Ru(10-15) bearing an acac adlayer, 1.35 nm² cell, acac: acetylacetonate | r²SCAN+rVV10//rev-vdW-DF2 (remark: not checked against measurements; lies above a mixture of thinner and denser layers in rev-vdW-DF2) | average formation energy ΔE_form per adsorbed species at 3.7 adsorbates/nm², with gaseous CH4, H2O and H2 as references: 4.38 eV
OH adlayer on the Mo(110) surface, 1.12 nm² cell | optB88-vdW//rev-vdW-DF2 | E_form per adsorbate (mean, 0.9 nm⁻², reference states H2O(g), H2(g)): -1.47 eV | E_form per adsorbate (mean, 2.7 nm⁻², reference states H2O(g), H2(g)): -1.48 eV | E_form per adsorbate (mean, 5.3 nm⁻², reference states H2O(g), H2(g)): -1.42 eV | E_form per adsorbate (mean, 8.0 nm⁻², reference states H2O(g), H2(g)): -1.39 eV | E_form per adsorbate (mean, 10.7 nm⁻², reference states H2O(g), H2(g)): -1.38 eV | E_form per adsorbate (mean, 14.3 nm⁻², reference states H2O(g), H2(g)): -1.26 eV
Al(CH3) adlayer on the Rh(211) surface, 1.07 nm² cell | rev-vdW-DF2 (remark: not checked against measurements; at best metastable in rev-vdW-DF2; a forced packing, past saturation) | E_form per adsorbate (mean, 12.2 nm⁻², reference states Al(s), CH4(g), H2(g)): -0.90 eV
OH-covered Al/Ir-terminated IrAl(110), 1.02 nm² cell | optB88-vdW//rev-vdW-DF2 (remark: not checked against measurements; lies above a mixture of thinner and denser layers in rev-vdW-DF2) | E_form per adsorbate (mean, 5.9 nm⁻², reference states H2O(g), H2(g)): -0.67 eV | E_form per adsorbate (mean, 7.8 nm⁻², reference states H2O(g), H2(g)): -0.70 eV
adlayer of Cp on W(110), 1.14 nm² cell | rev-vdW-DF2 (remark: not checked against measurements; lies above a mixture of thinner and denser layers in rev-vdW-DF2) | E_form per adsorbate (mean, 2.6 nm⁻², reference states CH4(g), H2(g)): 3.58 eV
an adlayer of atomic Ti on Si-terminated C54-TiSi2(111), 1.36 nm² cell | rev-vdW-DF2 (remark: not checked against measurements; lies above a mixture of thinner and denser layers in rev-vdW-DF2; the program warned about an electronic state; may be far too high, as forms that rebuild the surface were set aside) | average formation energy per adsorbate with respect to solid Ti, 13.2 adsorbates/nm²: 0.01 eV
adlayer of Cp on N-terminated ε-TaN(10-11), 1.12 nm² cell | rev-vdW-DF2 (remark: not checked against measurements; lies above a mixture of thinner and denser layers in rev-vdW-DF2) | E_form per adsorbate (mean, 2.7 nm⁻², reference states CH4(g), H2(g)): 3.99 eV
atomic Al on the Al/Sc-terminated Al3Sc(111) surface, 1.16 nm² cell | RPBE//rev-vdW-DF2 (remark: not checked against measurements; lies above a mixture of thinner and denser layers in rev-vdW-DF2) | average formation energy per adsorbate with respect to solid Al, 3.4 adsorbates/nm²: 0.20 eV | average formation energy per adsorbate with respect to solid Al, 5.2 adsorbates/nm²: 0.13 eV | average formation energy per adsorbate with respect to solid Al, 6.9 adsorbates/nm²: 0.08 eV | average formation energy per adsorbate with respect to solid Al, 8.6 adsorbates/nm²: 0.01 eV | average formation energy per adsorbate with respect to solid Al, 10.3 adsorbates/nm²: 0.01 eV | average formation energy per adsorbate with respect to solid Al, 12.1 adsorbates/nm²: -0.01 eV
overlayer of (CH3)3CN on Si-terminated NbSi2(10-12), 2.05 nm² cell | RPBE//rev-vdW-DF2 (remark: not checked against measurements; the surface itself rearranges; may be far too high, as forms that rebuild the surface were set aside) | average formation energy ΔE_form per adsorbed species at 4.4 adsorbates/nm², with gaseous CH4, NH3 and H2 as references: 4.84 eV | average formation energy ΔE_form per adsorbed species at 4.9 adsorbates/nm², with gaseous CH4, NH3 and H2 as references: 5.40 eV
F/Cu(111) adlayer system with atomic F, 0.9 nm² cell | rev-vdW-DF2 | ΔE_f per adsorbate at 15.5 nm^-2 vs. F2(g), mean: -2.29 eV | ΔE_f per adsorbate at 17.7 nm^-2 vs. F2(g), mean: -2.08 eV
NH/ZrSi2(021) adlayer (Si-terminated substrate, axes c < a < b), 0.92 nm² cell | RPBE//rev-vdW-DF2 (remark: not checked against measurements) | E_form per adsorbate (mean, 1.1 nm⁻², reference states NH3(g), H2(g)): -0.49 eV | E_form per adsorbate (mean, 4.4 nm⁻², reference states NH3(g), H2(g)): -0.30 eV | E_form per adsorbate (mean, 6.6 nm⁻², reference states NH3(g), H2(g)): -0.24 eV
Al/Co-terminated CoAl(110) with an adlayer of Cl atoms, 0.91 nm² cell | RPBE//rev-vdW-DF2 (remark: not checked against measurements) | ΔE_f per adsorbate at 9.9 nm^-2 vs. Cl2(g), mean: -1.43 eV